Simulation summary

compound	space group	case	method	result
Ta4WMoAg2 intermetallic	Amm2	-	r2SCAN	average DOS within approximately ±0.2 eV of the Fermi level 0.737 states/eV per atom
Hf2W3CN4	P3m1	-	HSE06	average DOS within approximately ±0.2 eV of the Fermi level 0.299 states/eV per atom
La2TaNb3Ru4 intermetallic	C222	-	r2SCAN	average DOS within approximately ±0.2 eV of the Fermi level 0.758 states/eV per atom
AuAgIn4	P2/m	on the lattice of AuAgSn4	r2SCAN	average DOS within approximately ±0.2 eV of the Fermi level 0.374 states/eV per atom
strontium silver gold antimonide Sr2AgAu4Sb3	P-4m2	on the lattice of Ba2AgAu4Sb3	MN15-L	average DOS within approximately ±0.2 eV of the Fermi level 0.279 states/eV per atom
LaScGa2	P4/mmm	+1% uniaxial strain along [001]	PBEsol	average DOS within approximately ±0.2 eV of the Fermi level 0.599 states/eV per atom; average band velocity magnitude at E_F 3.710 10⁵ m/s; E_strain 0.540 meV atom⁻¹; uniaxial stress σ (positive in tension) 0.812 GPa
molybdenum ruthenium rhodium silicide Mo2RuRh3Si2	I4mm	-2.4% uniaxial strain along [110], other dimensions held	v2-sregTM	average DOS within approximately ±0.2 eV of the Fermi level 0.447 states/eV per atom
zirconium cobalt boride ZrCo3B	Pm-3m	-	HSE12s	average DOS within approximately ±0.2 eV of the Fermi level 0.094 states/eV per atom; Hill-averaged shear modulus G_H 109.1 GPa; VRH-averaged elastic modulus E 285.4 GPa; elastic constant C11 455.5 GPa; elastic constant C12 143.4 GPa; elastic constant C44 85.63 GPa
LaSc2Ga3 intermetallic	P4/mmm	+1.6% biaxial strain in the (001) plane, other dimensions held	r²SCAN+D3(BJ)-ATM	average DOS within approximately ±0.2 eV of the Fermi level 0.465 states/eV per atom; E_strain 5.322 meV atom⁻¹; average in-plane stress (σ_xx + σ_yy)/2 (tensile > 0) 2.457 GPa
yttrium manganese silicide YMnSi	P4/nmm	-	revTPSS	average DOS within approximately ±0.2 eV of the Fermi level 0.679 states/eV per atom; degree of spin polarisation around E_F -46.50 %; highest spin moment of any atom 2.253 μB
calcium germanide CaGe	Cmcm	-	r2SCAN	average DOS within approximately ±0.2 eV of the Fermi level 0.365 states/eV per atom
Li3PTe4	I-43m	-	LDA	average DOS within approximately ±0.2 eV of the Fermi level 0.160 states/eV per atom
Mo2SeTe3	Pm	-3% uniaxial strain along [100]	r²SCAN+D3(BJ)	average DOS within approximately ±0.2 eV of the Fermi level 0.173 states/eV per atom; E_strain 9.274 meV atom⁻¹; uniaxial stress σ (positive in tension) -4.026 GPa
V2WGe2Si4	C222	-	PBEsol	average DOS within approximately ±0.2 eV of the Fermi level 0.450 states/eV per atom; Hill-averaged shear modulus G_H 148.1 GPa; VRH-averaged elastic modulus E 352.0 GPa; Hill-averaged Poisson ratio 0.189; polycrystalline longitudinal elastic wave velocity v_l 7.168 km/s; shear sound speed (polycrystalline) 4.440 km/s
Ta3W2Co	P4/mmm	-	PBEsol	average DOS within approximately ±0.2 eV of the Fermi level 0.846 states/eV per atom; Hill-averaged shear modulus G_H 80.85 GPa; VRH-averaged elastic modulus E 219.3 GPa; elastic constant C11 377.0 GPa; elastic constant C12 218.6 GPa; elastic constant C13 172.7 GPa
MoPt4 intermetallic	I4/m	+0.5% biaxial strain in the (001) plane	r2SCAN	average DOS within approximately ±0.2 eV of the Fermi level 0.875 states/eV per atom; E_strain 0.869 meV atom⁻¹; average in-plane stress (σ_xx + σ_yy)/2 (tensile > 0) 1.823 GPa